DFT results

crystal & space group & case & theory & remark & result \\
\hline
B4N2PAs & P3m1 & - & DFT (LDA) & - & density of electronic states g(E) within roughly 0.2 eV on either side of the Fermi level 0.057 states/eV per atom \\
Ni2ZnGa & - & thin (110)-oriented layer, about 8 Å thick, with Pb for the outermost Ga & DFT-PBEsol & - & density of electronic states g(E) within roughly 0.2 eV on either side of the Fermi level 0.586 states/eV per atom \\
(010) TaNb2CN2 surface & Imm2 & 4.4 Å film & DFT-PBEsol & - & density of electronic states g(E) within roughly 0.2 eV on either side of the Fermi level 0.385 states/eV per atom \\
VSi2 (vanadium disilicide) & Fddd & (001) surface plane, 12.5 Å film & DFT-PBEsol & - & density of electronic states g(E) within roughly 0.2 eV on either side of the Fermi level 0.726 states/eV per atom \\
RhIrO4 & Cmmm & - & DFT-r2SCAN & - & density of electronic states g(E) within roughly 0.2 eV on either side of the Fermi level 0.530 states/eV per atom \\
TlGaSeTe & P6_3mc & nanosheet, 2 layers & PBE+D3(BJ) & - & density of electronic states g(E) within roughly 0.2 eV on either side of the Fermi level 0.100 states/eV per atom \\
(11-20) hexagonal molybdenum monophosphide surface & - & 8.0 Å film & DFT-PBE & - & density of electronic states g(E) within roughly 0.2 eV on either side of the Fermi level 0.884 states/eV per atom \\
(110) KFe2S3 surface & Cmcm & 6.7 Å film & DFT-r2SCAN & doubtful & density of electronic states g(E) within roughly 0.2 eV on either side of the Fermi level 0.510 states/eV per atom \\
Ag3In & - & thin (111)-oriented layer, about 10 Å thick & DFT-PBEsol & - & density of electronic states g(E) within roughly 0.2 eV on either side of the Fermi level 0.417 states/eV per atom \\
LiIn & Pm-3m & - & r²SCAN+D4 & - & density of electronic states g(E) within roughly 0.2 eV on either side of the Fermi level 0.281 states/eV per atom; average Fermi velocity 12.83 10⁵ m/s \\
CoNi2Si6 & Immm & (001) surface, 17.0 Å film & DFT-PBEsol & - & density of electronic states g(E) within roughly 0.2 eV on either side of the Fermi level 0.166 states/eV per atom \\
(0001) Pt2Ga3 surface & P-3m1 & 15.6 Å film & DFT-PBEsol & - & density of electronic states g(E) within roughly 0.2 eV on either side of the Fermi level 0.213 states/eV per atom \\